Simulation summary

r2SCAN with spin–orbit coupling gives CrIr₂Ru in P4/mmm, tetragonal an orbital moments (spins along c, Ru) of 0.062 μB, an orbital moments (spins along c, Ir) of 0.064 μB, an orbital moments (spins along a, Ru) of 0.088 μB and an orbital moments (spins along a, Ir) of 0.068 μB.